Calculated properties

r2SCAN meta-GGA predicts that a pair made of C on the Si site and F incorporated on the C sublattice (C(Si)–F(C)) in 4H-silicon carbide (at the h site of Si and the k site of C, spin moment 1 μB in charge state +2 and 0 μB in charge state +1) (remark: may be a broken-symmetry spin state; this method missed its lab check) has a transition level above valence band (+2/+1) of 1.32 eV and a transition level below conduction band (+2/+1) of 1.28 eV.
r²SCAN with HSE06 band edges gives Rh incorporated on the Al sublattice (Rh(Al)) in InAl3P4 (space group P-43m) (chemically ordered alloy) (remark: less sure for a partly filled d or f shell; a charge may not be stable; the host's gap may be too narrow) a transition level above valence band (+2/+1) of 0.24 eV and a transition level below conduction band (+2/+1) of 2.16 eV.
DD-RSH-CAM gives Mn incorporated on the W sublattice (Mn(W)) in tungsten(VI) oxide (space group P2_1/c) (remark: less sure for a partly filled d or f shell; an unsure finite-size correction; a less sure level; this method missed its lab check) a transition level above valence band (-4/-5) of 3.55 eV and a transition level below conduction band (-4/-5) of 0.31 eV.
HSE06 hybrid DFT predicts that Be incorporated on the Ti sublattice (Be(Ti)) in PZT 50/50 (space group R3m) (remark: the host's gap is unsure) has a transition level above valence band (0/-2) of 0.51 eV and a transition level below conduction band (0/-2) of 3.41 eV.
HISS gives a pair made of Ti incorporated on the Hf sublattice and an O-site vacancy (Ti(Hf)–V(O)) in monoclinic hafnia (space group P2_1/c) (3-coordinate O site, mean O–Hf bond length 2.08 Å, spin-only moments 2 μB (charge 0) and 1 μB (charge -1), charge -1 in a higher-lying local minimum) (remark: this method missed its lab check) a transition level above valence band (0/-1) of 5.19 eV and a transition level below conduction band (0/-1) of 1.39 eV.
HSEsol predicts that Zn on In's site next to Zr on In's site in bixbyite In2O3 (space group Ia-3) (in its lowest form at each charge) (remark: its two charges lie on unlike sites or axes; not checked against measurements) has a transition level above valence band (+1/0) of 0.41 eV, a pressure coefficient of the transition level's height above the valence band (+1/0) of -8 meV/GPa and a pressure coefficient of the transition level's depth below the conduction band (+1/0) of 43 meV/GPa.
PBEsol on r²SCAN geometries gives an extra Rh atom in silicon-rich hydrogenated amorphous silicon nitride (SiN:H) with 13% H (mean over cells' lowest sites) (remark: not checked against measurements; the glass is a bond-switching model; a charge between them is left out, as it didn't stay on the guest; inside a band) a transition level above valence band (+3/+1) of -0.43 eV.
DD-r²SCAN gives a pair made of Ta incorporated on the Hf sublattice and a H interstitial defect (Ta(Hf)–H(i)) in HZO (space group Pc) (net spin moment: 1 μB for charge +1, 0 μB for charge 0, metastable defect configuration for charge +1) (remark: one charge is never the lowest (negative U)) a transition level above valence band (+1/0) of 3.43 eV and a transition level below conduction band (+1/0) of 2.90 eV.
G0W0@r²SCAN + r²SCAN relaxation energies gives an Ag interstitial defect (Ag(i)) in rhombohedral LAO (space group R-3c) (remark: a lower state may be missing; less sure for a partly filled d or f shell; r2SCAN misplaces the host's 4f levels; the host's gap may be too narrow; not converged with the cell's size; not checked against measurements) a transition level above valence band (+3/+2) of 1.02 eV and a transition level above valence band (+2/+1) of 1.69 eV.
HSE06 hybrid DFT predicts that P incorporated on the N sublattice (P(N)) in wurtzite aluminum nitride (space group P6_3mc) (net spin moment: 1 μB for charge +3, 0 μB for charge +2) (remark: the same atoms are lower as another defect) has a transition level above valence band (+3/+2) of 0.27 eV and a transition level below conduction band (+3/+2) of 5.33 eV.
r2SCAN meta-GGA predicts that a pair made of Ca incorporated on the Al sublattice and La incorporated on the Al sublattice (Ca(Al)–La(Al)) in alpha-aluminum oxide (space group R-3c) (most favourable atomic arrangement for each defect charge) (remark: not checked against measurements) has a transition level above valence band (0/-1) of 0.99 eV, a pressure coefficient of the transition level's height above the valence band (0/-1) of 7 meV/GPa and a pressure coefficient of the transition level's depth below the conduction band (0/-1) of 43 meV/GPa.
DD-RSH-CAM predicts that Co on Dy's site in Dy2O3 (space group Ia-3) (on the 8a site with 6 O neighbours at a mean 2.28 Å) (remark: less sure for a partly filled d or f shell; a charge may not be stable; the host's gap may be too wide; this method missed its lab check) has a transition level above valence band (+2/+1) of 1.41 eV, a transition level below conduction band (+2/+1) of 5.32 eV, a transition level above valence band (+1/0) of 1.60 eV and a transition level below conduction band (+1/0) of 5.13 eV.
DD-r²SCAN gives a pair made of La incorporated on the Zr sublattice and Nb incorporated on the Zr sublattice (La(Zr)–Nb(Zr)) in m-zirconium dioxide (most favourable atomic arrangement for each defect charge) (remark: its two charges lie on unlike sites or axes; not checked against measurements) a transition level above valence band (0/-1) of 4.35 eV, a pressure coefficient of the transition level's height above the valence band (0/-1) of 12 meV/GPa and a pressure coefficient of the transition level's depth below the conduction band (0/-1) of -10 meV/GPa.
DD-PBE0 on r²SCAN geometries predicts that interstitially incorporated In in amorphous Y2O3 (averaged over cells with only the lowest-energy site of each counted) (remark: not checked against measurements; a learned potential made the glass) has a transition level above valence band (+3/+1) of 3.33 eV and a transition level above valence band (+1/0) of 4.82 eV.
HSE06 hybrid DFT predicts that Cu on Si's site in Si2CN4 (space group Aea2) (remark: less sure for a partly filled d or f shell; the host's gap may be too narrow; this method missed its lab check) has a transition level above valence band (+2/+1) of 0.70 eV, a transition level below conduction band (+2/+1) of 5.08 eV, a transition level above valence band (+1/-1) of 1.37 eV, a transition level below conduction band (+1/-1) of 4.41 eV, a transition level above valence band (-1/-2) of 2.07 eV and a transition level below conduction band (-1/-2) of 3.71 eV.
HSE06 hybrid DFT predicts that a B interstitial defect (B(i)) in InAl3As4 (space group P-43m) (chemically ordered alloy) (remark: a charge may not be stable; a lower state may be missing; this method missed its lab check) has a transition level above valence band (+3/+1) of 0.08 eV and a transition level below conduction band (+3/+1) of 2.07 eV.